With r²SCAN+rVV10, we obtain for the (100) surface plane of V$_3$F$_{14}$ (P2$_1$/c, #14) a semilocal ionisation energy of 7.57 eV and a semilocal electron affinity of 6.90 eV.